Simulation summary

Formula; Space group; System; Theory; Calculated smallest valence-to-conduction band gap at the same k-point [eV]
MgS; P6_3mc; +2.4% biaxial strain in the (0001) plane; PBE+D3; 3.140